- Bi2Sn3Te6 (bismuth tin telluride) (R-3m, rhombohedral): DFT-r2SCAN magnetic moment 0.0 μB/atom
- KLaPdO3 (potassium lanthanum palladium oxide) (Immm, orthorhombic): DFT-r2SCAN (remark: without LO-TO splitting) highest zone-center phonon 610 cm-1
- Sr7Mn6O19 (strontium manganese oxide) (C2/m, monoclinic): DFT-r2SCAN shear modulus 61 GPa, Young's modulus 157 GPa
- HgCd3Se4 (mercury cadmium selenide) (P-43m, cubic), (100) surface plane, another termination: r2SCAN+rVV10 surface energy 0.6 J/m2
- Sc2Co12Ge7 (scandium cobalt germanide) (P-6, hexagonal): DFT-r2SCAN elongation of the equilibrium shape 1.13, flatness of the equilibrium shape 1, mean surface energy of the equilibrium shape 1.60 J/m², formation energy of a 5 nm particle -0.023 eV per atom, sphericity of the equilibrium shape 0.96
- AgMn8Sr8Na7H48 (Cm, monoclinic), (001) surface plane: DFT-r2SCAN (remark: may be polar) surface energy 0.4 J/m2
- SmRhBi (Pnma), (010) surface: DFT-r2SCAN surface energy 1.0 J/m2
- Sr3Ga2O6 (strontium gallium oxide) (P21, monoclinic), (001) surface plane: DFT-r2SCAN surface energy 0.9 J/m2
- BaSn3S4 (barium tin sulfide) (Pm, monoclinic): r2SCAN+rVV10 magnetic moment 0.0 μB/atom
- Tl2ThTe3 (thallium thorium telluride) (P21/m, monoclinic), (10-1) surface plane: r2SCAN+rVV10 surface energy 0.2 J/m2
- Sr16Sc15GaO40 (Cm): DFT-r2SCAN formation energy -3.4 eV/atom
- Hf2TiN (hafnium titanium nitride) (Immm, orthorhombic), (001) surface plane: DFT-r2SCAN surface energy 2.3 J/m2
- BaNbMo2Te3 (P21/m): DFT-r2SCAN shear modulus 30 GPa, Young's modulus 75 GPa
- ilmenite-type zinc metatitanate, (0001) surface plane: the study of adsorption in HSE06+D4 (starting from r2SCAN's structures) adsorption energy of H2O by HSE06+D4 -0.79 eV, adsorption energy of NH3 by HSE06+D4 -0.93 eV, adsorption energy of H2O less that of NH3 by HSE06+D4 0.14 eV
- Sr16LaSc31O64 (strontium lanthanum scandium oxide) (Cm, monoclinic): DFT-r2SCAN volume 13 Å³/atom
- Mg8Mn3O11 (R-3m): DFT-r2SCAN formation energy -2.7 eV/atom
- Pd5Be4Zn intermetallic (P4/mmm, tetragonal): DFT-r2SCAN volume 12 Å³/atom
- Gd3Hg5 intermetallic (Cmcm, orthorhombic), (111) surface plane: DFT-r2SCAN adsorption energy of whole NH3 in r2SCAN -1.09 eV
- ScNiC2 (scandium nickel carbide) (P4/nmm, tetragonal): DFT-r2SCAN surface energy of the lowest termination of the easiest face 1.06 J/m², work function of the lowest termination of the easiest face 3.07 eV
- Th4MnO4Se5 (C2/m, monoclinic), (001) surface plane: DFT-r2SCAN (remark: on (001), next to Se and Th) barrier to splitting gaseous H2 in r2SCAN 0.707 eV, barrier to splitting adsorbed H2 in r2SCAN 0.93 eV, transition-state energy for splitting H2 in r2SCAN 0.71 eV, energy of H2's fragments side by side in r2SCAN -0.29 eV
- MgGa2SiN4 (I-42m): DFT-r2SCAN strongest infrared line 621 cm⁻¹, strength of the strongest infrared line 2469 km/mol per formula unit, strength per volume of all the infrared lines 88.94 km/mol per Å³, share of the strongest infrared line in the strength of all 32 %, highest vibration at Γ, without the longitudinal shift 808 cm⁻¹
- Mg4Cu8Ge4Te15Cl (Cm, monoclinic): DFT-PBEsol shear modulus 14 GPa, Young's modulus 38 GPa
- Y3HfIr4 (P4/mmm): DFT-r2SCAN shear modulus 49 GPa, Young's modulus 133 GPa
- Pd20Hg3P6 (palladium mercury phosphide) (Fm-3m, cubic): DFT-r2SCAN calculated band gap 0.0 eV
- Pd2Te (palladium telluride) (Pnma, orthorhombic), interstitial He atom: DFT-r2SCAN change of the cell's net moment with one He atom added 0.00 μB
- Hf3Pd4As4 (hafnium palladium arsenide) (Immm, orthorhombic): DFT-r2SCAN volume 17 Å³/atom
- Ir4ZnGa3 intermetallic (P4/mmm, tetragonal): DFT-r2SCAN volume 14 Å³/atom
- NdRuGe (P4/nmm): DFT-r2SCAN formation energy -0.7 eV/atom
- SrRh3Ge2 (strontium rhodium germanide) (P6/mmm, hexagonal): r2SCAN+rVV10 density 8.61 g/cm³, energy above competing phases -47 meV/atom, cohesive energy 5.35 eV/atom, states at Fermi level 0.32 per eV per atom
- La32N31Se (Pm-3m), (100) surface: DFT-r2SCAN surface energy 0.6 J/m2
- BaGaF5 (barium gallium fluoride) (P212121, orthorhombic): DFT-r2SCAN bulk modulus 47 GPa
- CaZnAl3 intermetallic (I4mm, tetragonal): DFT-r2SCAN bulk modulus 67 GPa